Computed values

* ordered PtGe$_{0.5}$Si$_{0.5}$ [Pm], Sb$_{Ge}$ (site 4 of 4), 1 in every 8 substituted: PBEsol substitution energy 1.01 eV
* ClFNa$_{2}$ [P4/mmm]: MACE-MPA-0 (machine-learned potential) volume 19.1 Å³ per atom
* HfSnO4 [P21/m], (010) surface, 3.5 Å film: PBEsol electron affinity 5.05 eV
* B2 RuTi [Pm-3m]: WC density of states within about 0.4 eV of the Fermi level 0.294 states/eV per atom